DFT results

Rb₂NiTe₂ [Immm, #71], shear strain of +3% between the [100] and [010] directions / DFT (LDA) / calculated bandgap energy 0.30 eV
SnSSe, two-dimensional crystal / DFT-PBE / calculated minimum vertical band gap 1.190 eV
YScSi [I4/mmm, #139] / DFT (LDA) / DOS within ~0.2 eV of EF 1.291 states/eV per atom
ZnSnO₂ [P4mm, #99] / rev-vdW-DF2 / lowest Γ-point phonon frequency excluding acoustic modes (imaginary reported as negative) 145.9 cm-1
Ca₂HfSnO₆ [P4/mmm, #123] / DFT-PBE / me* 0.31 m_0
Al₂CS [R3m, #160] / DFT-PBE / average volume per atom 15.9 A^3/atom
Mg₅Cd₂O₇ [I4/mmm, #139] / SevenNet-0 (machine-learned potential) / elastic stiffness c44 68.53 GPa
HgCu₂ [P3̄m1, #164] / DFT-PBE / ρ_calc 11.38 g cm⁻³ / mean nearest-neighbour (NN) spacing 2.610 angstrom / unit-cell edge length a 2.948 angstrom / unit-cell edge length c 6.356 angstrom / average of the 12 shortest interatomic distances from the Hg site 2.890 angstrom
ordered W₀.₂₅Mo₀.₇₅ [P2/m, #10], [001] axis strained uniaxially by -1.2% / DFT (r2SCAN) (remark: doubtful) / total energy per atom referenced to zero strain 2.610 meV/atom
BiAs₃Se₂Te₄ [Imm2, #44] / DFT (r2SCAN) (remark: doubtful: it includes the strain energy of another functional's geometry) / E_form 0.11 eV/atom
SrV₂C₂ [P4mm, #99], non-spin-polarized / PW91 (remark: doubtful: it includes the strain energy of another functional's geometry) / total energy referenced to the ferromagnetically initialised calculation 1.42 meV per V atom
CrFePtNi [P4mm, #99], using the MoFePtNi cell parameters / DFT-PBE / magnetic moment per atom 0.97 μB/atom
ordered W₀.₅Mo₀.₅S₂ [P6̄m2, #187], P = 1.5 GPa / PBE+D3(BJ) / change in cell volume -2.561 %
ordered In₀.₅Al₁.₅O₃ [R3, #146] / WC (remark: doubtful: it includes the strain energy of another functional's geometry) / E_form -2.67 eV/atom
Pb2SnSeTe2 [Imm2], +1.6% biaxial strain in the (010) plane / PBEsol0 / calculated bandgap energy 1.19 eV
Al₃PAsSb [P3m1, #156] / PET-OMat-S (machine-learned potential) / elastic stiffness c44 31.60 GPa
TaVSiGe [Pmm2, #25] / SevenNet-l3i5 (machine-learned potential) (remark: doubtful: it relaxed to a cell whose proportions differ from the given one's by over 8%) / E_form -0.28 eV/atom
ordered HgS₀.₅Se₀.₅ [P3m1, #156] / DFT-PBE / ρ_calc 7.352 g cm⁻³ / mean nearest-neighbour (NN) spacing 2.635 angstrom / unit-cell edge length a 4.337 angstrom / unit-cell edge length c 21.31 angstrom / average of the 4 shortest interatomic distances from the Hg site 2.659 angstrom
Zr₃Ge₃N₈ [R3, #146] / DFT-PBE (remark: doubtful) / static relative permittivity 22.8
ZrWC [P3m1, #156] / DFT-PBEsol / incompressibility 231 GPa
Ga₇AlN₂Sb₆ [R3m, #160] / MACE-MPA-0 (machine-learned potential) / average volume per atom 25.1 A^3/atom
NbTaTi₂Si₄ [Pmmm, #47] / DFT (r2SCAN) / ρ_calc 6.627 g cm⁻³ / mean nearest-neighbour (NN) spacing 2.576 angstrom / unit-cell edge length a 3.567 angstrom / lattice parameter b 4.514 angstrom / unit-cell edge length c 7.500 angstrom / average of the 12 shortest interatomic distances from the Nb site 2.802 angstrom
Co₂CCl₂ [P3̄m1, #164] / LDA (VWN) / magnetic moment per atom 0.28 μB/atom
Sc2TaNbO8 [P2], -0.75% uniaxial strain along [001] / DFT-PBE / total energy per atom referenced to zero strain 0.432 meV/atom / uniaxial stress (+ tensile, − compressive) -1.550 GPa